Calculated properties

According to DD-PBE0 on HSE06 geometries, Al on Si's site next to Y on Zr's site in ZrSiO4 (space group I41/amd) (charge -1, spin 1/2, about Cs symmetry) has a total net spin on aluminum atoms of 0.00 electrons, a total net spin on oxygen atoms of 1.02 electrons, a total net spin on silicon atoms of 0.00 electrons, a total net spin on yttrium atoms of 0.00 electrons and a total net spin on zirconium atoms of -0.01 electrons. At the r2SCAN+rVV10 on r2SCAN geometries level, the recoil ejection of RuCl from the surface of initially bare Ru(0001), then modified (added Cl: 7.9 per nm²) (kick along the outward normal to the group fragment of 1 Ru and 1 Cl as a whole with ligands that it shared with its neighbours, which has 9 Ru-Ru, 2 Ru-Cl and 2 Cl-Ru bonds to the surface and whose Ru lies 2.09 Å below the highest atom, 0.76 nm² cell at 0 K) (remark: the same calculation in r2SCAN missed its lab check on differences between elements' cohesive energies) shows a frozen-atom removal energy (to take neutral fragment of 1 Ru and 1 Cl far away with every atom frozen) of 8.71 eV. According to hybrid DFT (HSE06), Zn_Ga–Al_Ga in wurtzite GaN (space group #186) (charge 0, spin 1/2, about C1 symmetry, nucleus: N with 3 Ga at 1.91 to 1.95 Å and 1 Zn at 1.98 Å, 3.34 Å from the atom with the most spin) (remark: the sign means little, as η is near 1) has a ¹⁴N nuclear quadrupole coupling constant of -0.63 MHz and an EFG asymmetry parameter η of 0.98. According to ωB97M-V//ωB97X-D3(BJ), the reactant complex of the gas-phase protolysis Ir(Me-amd)(CO)2 + HI → IrI(CO)2 + HMe-amd (singlet; HMe-amd: N,N'-dimethylacetamidine, Me-amd: N,N'-dimethylacetamidinate) (remark: not checked against measurements) has an enthalpy relative to the separated reactants at 298 K of -34.8 kJ/mol. According to hybrid DFT (HSE06), a Ba_Hf center in HfZrO4 (space group #65) (with the pure elements as reservoirs) (remark: a hybrid suits this metal reservoir poorly; not checked against measurements) has a defect formation enthalpy with the Fermi energy at midgap of 6.03 eV, a most stable charge state with the Fermi level at midgap of -2 e and an E_f(q = -2, E_F = E_VBM) of 11.38 eV. At the RPBE//rev-vdW-DF2 level, TiCl4 adsorbed on Si-terminated C54-TiSi2(111) precovered with 3.7 N(CH3)2 per nm² (1.36 nm² cell) (remark: the same calculation in rev-vdW-DF2 missed its lab check on clean surfaces) shows a ΔE_ads (negative for stable adsorption) of -0.05 eV. At the DD-PBE0 on HSE06 geometries level, a Cr_Ti center in rutile TiO2 (space group #136) (charge +1, spin 1/2, about C1 symmetry, nucleus: O with 1 Cr at 1.62 Å and 2 Ti at 2.22 Å, 1.62 Å from the atom with the most spin) shows an a_iso(¹⁷O) of 7.74 MHz, an axial component of the ¹⁷O hyperfine tensor, (A∥ − A_iso)/2 of 4.99 MHz, a ¹⁷O nuclear quadrupole coupling e²Qq/h of -1.14 MHz and a Voronoi atomic spin population ρ of -0.099 electrons. At the r2SCAN on r2SCAN+rVV10 geometries level, a C atom (bonded to O and 2 C) of intact adsorbed hexafluoroacetylacetone (enol) on clean (100) surface of MgO (coverage 0.71 per nm²) (remark: at best metastable, as a reacted form is lower; a bond of the surface opens) shows a ground-state QTAIM charge of C of 0.78 e. According to hybrid DFT (HSE06), nitrogen vacancy near the Si3N4/GaN(1-100) interface (1.3 Å into the amorphous Si3N4 from interface 2, at a site bonded to 3 Si, Fermi level at the VBM of GaN, against N2 molecules) (remark: one site in one model; not converged with the cell's size; not checked against measurements) has a formation energy of the defect with charge q = +1 of -0.72 eV and a formation energy of the defect with charge q = -1 of 6.80 eV. According to r2SCAN+rVV10, a single Ge adatom on bare TiC(100) has a shortest adatom–C bond length at the global-minimum site of 1.89 Å, a z_ad − z_top(clean) at the lowest-energy site of 1.90 Å, a net Bader charge at the lowest-energy adsorption site of 0.30 e and an abs(m_s) of the adatom from Hirshfeld partitioning, lowest-energy adsorption site of 0.00 μ_B. At the r2SCAN+rVV10 level, the reaction N-H* + AlH3(NEtMe2) → N-AlH2(NEtMe2)* + H2 (first ligand exchange) on AlN(10-10) surface with one NH2 bonded to each topmost Al atom and one H to each topmost N atom (0.93 nm² cell) (remark: charges from the smooth valence density) shows a net charge on the reacting Al atom from Bader analysis of the transition state of 2.34 e. At the RPBE on r2SCAN geometries level, Mn diffusion by exchange with a vacancy in trigonal V2N (space group #162) (on V's site, paired with a vacancy of V) (remark: the same calculation in r2SCAN missed its lab check) shows an E_a for diffusion at constant c_v of 2.04 eV. According to HSE06 on r2SCAN geometries, an O atom (neighbours Ga at 1.89 Å (which has 4 O), Ga at 1.92 Å (4 O), Ga at 1.96 Å (4 O); H at 2.20 Å; 1.86 Å from the defect) at an O vacancy holding one H (charge +1; as H on metal; the missing O was bonded to 3 Ga; nearest metals Ga at 1.8 Å, Ga at 1.9 Å, Ga at 2.2 Å, Ga at 3.6 Å and Ga at 3.8 Å) in amorphous oxide of In and Ga in the atomic ratio 1:5 (remark: such values missed their lab check; a learned potential made the glass) has a NQCC C_Q for ¹⁷O of 6.08 MHz and an EFG asymmetry parameter η of 0.21. At the r2SCAN molecular dynamics level, one impact of a neutral 50 eV Ar atom on pristine tungsten (110) surface (incident along the normal, aimed at a point 0.1 Å from the middle of the widest gap between the top atoms, on a line that passes 1.57 Å from W at the top and 1.73 Å from W at the top, slab at 0 K, depths below the host's highest atom, negative above it) (remark: one trajectory, not a mean) shows a depth z of the projectile 0.8 fs into the simulation of -3.97 Å, a depth z of the projectile 5 fs into the simulation of -3.32 Å, a depth z of the projectile 9.2 fs into the simulation of -2.67 Å, a depth z of the projectile 13.4 fs into the simulation of -2.02 Å, a depth z of the projectile 17.8 fs into the simulation of -1.37 Å and a depth z of the projectile 22.4 fs into the simulation of -0.73 Å. At the r2SCAN on r2SCAN+rVV10 geometries level, an I atom (in a molecule with no bond to the surface; bonded to Si; one of 4 alike) of intact adsorbed SiI4 on amorphous SiO2 with 4.1 OH per nm² (coverage 0.69 per nm²) (remark: one small patch, and a learned potential made the glass; the surface is metastable, as it has a lower form) shows a ground-state QTAIM charge of I of -0.46 e, a Q_Bader of I (final state, incl. core-hole charge) of 0.14 e, a screening electrons gained by the adsorbate with the core hole (Bader count, which overstates charge transfer) of 0.07 and an initial-state I 3d5/2 CLS range over like atoms (max − min) of 0.27 eV. According to DFT (r2SCAN), H_i–B_In in zinc blende InP (space group #216) (charge +1, C3v symmetry, local vibrational mode: the 10th highest of 10, 2-fold degenerate, in a phonon gap) (remark: its lab check passed, but had no case like this) has a change in harmonic wavenumber when the defect's boron-11 atom is replaced by boron-10 of 1.0 cm-1. At the PBEsol on r2SCAN geometries level, the recoil ejection of HfCl from the surface of reconstructed bare m-HfO2 (001), with O swapped for 2 Cl at 0.9 nm⁻² (kick along the outward normal to the group HfCl as a whole, which has 4 Hf-O bonds to the surface and whose Hf lies 1.77 Å below the highest atom, 1.06 nm² cell at 0 K) (remark: not checked against measurements) shows an unrelaxed removal energy of neutral HfCl (all atoms fixed) of 18.76 eV. According to DFT (r2SCAN), an O atom (bonded to 4 In at 2.21 to 2.29 Å) in amorphous oxide of In and Zn in the atomic ratio 5:1 (defect-free, quenched sample 7) (remark: such values missed their lab check; a learned potential made the glass) has a NQCC C_Q for ¹⁷O of 2.54 MHz and an EFG asymmetry parameter η of 0.36. At the hybrid DFT (HSE06) level, Ti on Si's site with added H near the interface of Si4O5N2 on Si(001) (3.1 Å into the Si from interface 1) (remark: one site in one model; this method missed its lab check) shows a Fermi-contact term A_iso for Ti-47, atom of highest spin density, q = 0 of 9.8 MHz. According to PBE0-D3(BJ) on r2SCAN+rVV10 geometries, the reaction Si-N + H2 → Si-H + H-N of one molecule with one Si-N bond in a-Hf2Si2O5N2 (at one 1.68 Å bond picked for a low transition state, with the attacked Si bonded to 2 O and 2 N, and the leaving N to 2 Si and 1 Hf at angles of 121° and 128° to the bond) (remark: the same calculation in r2SCAN+rVV10 missed its lab check on reaction energies; a learned potential made the glass; other bonds change too; the search is unsure in glasses with a metal; the attacked bond doesn't fully break) has an energy of reaction from the separated gas molecule and glass, negative when energetically favored of 0.24 eV. At the r2SCAN+rVV10 level, a short-circuited Ru(0001)/ZrO2(111)/Ru(0001) capacitor with a polar Pca2_1 film (10 cation planes thick, hcp Ru strained to fit the film, abrupt single-domain model, polarization counted from cubic fluorite, planes counted from the interface that the polarization points away from) (remark: not checked against measurements) shows a Bader charge averaged over the cations in cation plane 7 of 2.68 e, a Bader charge averaged over the cations in cation plane 8 of 2.68 e, a Bader charge averaged over the cations in cation plane 9 of 2.68 e and a Bader charge averaged over the cations in cation plane 10 of 2.52 e. According to r2SCAN+rVV10, the etch step (*P)2(*PH)GaF → the surface without it + GaF(g) (GaF leaving; once the site has reacted with 1 HF) on clean (110) surface of GaP (1.25 nm² cell) (remark: a structure isn't fully relaxed; it's only for a move to another site; its electronic state is in doubt; the saddle may be that of another motion) has a zero-point energy correction to the barrier height of -0.07 eV. At the DFT (r2SCAN) level, an In atom (bonded to 6 O; 3.76 Å from the defect) at interstitial H (charge -1; as H on metal; nearest metals In at 1.9 Å, In at 2.0 Å, In at 2.9 Å, In at 3.3 Å and In at 3.4 Å) in amorphous In2O3 (remark: not checked against measurements; a learned potential made the glass; the structure isn't a minimum in HSE06; usually not the lowest form at this charge; without the cell's charged background, about 0.2 eV higher per unit of positive charge; with the core hole its sign may differ) shows an initial-state contribution to the In 1s binding energy shift from the average over In atoms in the defect-free film of -0.06 eV and an initial-state chemical shift of the In 1s XPS binding energy from the same atom's defect-free value of -0.03 eV. According to DFT (r2SCAN), an In atom (bonded to 5 O; 2.91 Å from the defect) at an O vacancy holding two H (charge 0; as two H on metals; the missing O was bonded to 3 In; nearest metals In at 2.1 Å, In at 2.2 Å, In at 2.2 Å, In at 3.0 Å and In at 3.4 Å) in amorphous phase of In-Ga-Zn-O with 4:1:1 cation stoichiometry (remark: such values missed their lab check, which had only other elements; a learned potential made the glass; the sign means little, as η is near 1) has an indium-115 quadrupolar coupling C_Q of 165 MHz and an EFG asymmetry parameter η of 0.94. According to r2SCAN on HSE06 geometries, F on C's site next to vanadium (V, which isn't a vacancy) on Si's site in 4H-SiC (space group P63mc) (4H polytype, charge -1, spin 3/2, on the hexagonal site of Si and the quasi-cubic site of C, about Cs symmetry, nucleus: Si with 4 C at 1.84 to 1.91 Å, 3.08 Å from the atom with the most spin, mean of 2 alike) has a Voronoi atomic spin population ρ of 0.030 electrons. According to HSE06 at r2SCAN's lattice, Al_Zn–Al_Zn in sphalerite ZnTe (charge 0, Cs symmetry, local vibrational mode: the 2nd highest of 5) has a harmonic frequency calculated in the 64-atom host supercell with one k-point of 308 cm-1. According to ωB97M-V/C-PCM//B3LYP-D4, the aqueous cleavage of the Ge-Ge bond of Ge(OH)2-Ge on an edge of a ten-atom cage cut from germanium and capped with H, as on a (100) face (a cluster model of germanium) by HF2⁻ (3 further explicit waters, etchant at 1 mol/L, associative path) (remark: this method missed its lab check) has a G(reactant complex) − G(separated reactants) at 25 °C of 17.2 kJ/mol, a Gibbs free energy of the first transition state (Ge-F bond formation and H transfer) relative to the separated reactants at 25 °C of 57.2 kJ/mol, a relative Gibbs energy of intermediate 1 (adduct, 25 °C, separated reactants = 0) of 24.5 kJ/mol, a Gibbs energy ΔG of the second TS (germanium–germanium bond cleavage and hydrogen transfer) relative to the separate reactants at 25 °C of 85.6 kJ/mol, a ΔG(separated reactants → Int2) at 25 °C, with the bond cleaved and a new substituent on the central atom of 82.3 kJ/mol and a free energy at 25 °C of the third activated complex (2 hydrogen transfers) with the separated reactants taken as zero of 112.4 kJ/mol. At the r2SCAN+rVV10 level, the reaction Al-O + H2 → Al-H + H-O of one molecule with one Al-O bond in amorphous HfAl2O5 (at one 1.73 Å bond picked for a low product, with the attacked Al bonded to 4 O, and the leaving O to 3 Al at angles of 116° and 125° to the bond, in the product) (remark: a learned potential made the glass; other bonds change too; the attacked bond doesn't fully break) shows an interatomic distance from the attacked Al center to the leaving-group O of 1.82 Å, an Al(attacked)–H(attacking, from the molecule) distance of 1.70 Å, a d(H_attacking–H_transferred) of 2.47 Å and an internuclear distance r from the migrating H to the leaving-group O of 0.98 Å. According to RPBE//rev-vdW-DF2, RuCl4* + AlCl3* -> AlCl4* + RuCl3* on Al/Ru-terminated RuAl (110) (remark: close to its periodic image, so may depend on the cell's size; only an estimate, as no saddle converged; further bonds break past the saddle) has an activation energy E_a (reference: reactants adsorbed separately) of 1.09 eV. According to DD-RSH-CAM, Mo on Sb's site in stibnite Sb2S3 (space group Pnma) (on the 4c site with 5 S neighbours at a mean 2.70 Å) (remark: a charge may not be stable) has a ZPL of the conduction-band-to-defect transition (initial charge state +1) of 1.28 eV, a relaxation energy E_rel (electron capture, initial charge +1) of 0.31 eV, a ⟨ħω⟩ (e⁻ capture, initial q = +1) of 32 meV, a lower-bound Huang-Rhys factor for capture of an electron by the defect with charge +1 of 9.7, a classical activation energy for non-radiative electron capture by a centre of charge +1 of 0.75 eV and a vertical emission energy for radiative electron capture by the +1 state of 0.97 eV. At the rev-vdW-DF2 level, Si(CH3)(CHCH2)(ads) → SiCHCH2(ads) + CH3(ads) on η2-phase CuAl(001), Al/Cu-terminated, Miller indices referred to axes b < c < a shows a r(Si···C) of the scissile bond in the transition structure of 2.35 Å, a rigid-slab imaginary frequency at the first-order saddle point, given as a positive number of 207 cm-1, a net adsorbate charge at the transition state from Bader analysis of -2.09 e and a change in forward activation energy on including zero-point energy of -0.06 eV. According to hybrid DFT (HSE06), H-decorated O vacancy near the interface of amorphous Al2O3 on amorphous SiO2 (1.7 Å into the amorphous SiO2 from interface 1) (remark: one site in one model) has an integrated spin density in charge state 0 of 1 μ_B, a minimum bond length at the H atom (H–Si bond), charge state 0 of 1.451 Å, an intrinsic atomic orbital (IAO) partial charge of H in charge state 0 of -0.16 e and a Hirshfeld spin on the main spin-bearing atom, Si, q = 0 of 0.31 μ_B.